Simulation summary

According to rev-vdW-DF2, atomic hydrogen on the aluminum/rhodium-terminated RhAl(110) surface precovered with fluorine at 13.8 atoms/nm² (in-plane cell area 1.01 nm²) (remark: the surface itself rearranges; an adsorbed state may be short-lived; the layer has a lower arrangement that the search missed; may include a further rebuilding of the surface; the layer is metastable) has a minimum adsorbate–surface H–Rh distance of 1.72 Å and a minimum adsorbate–surface H–Al distance of 1.87 Å.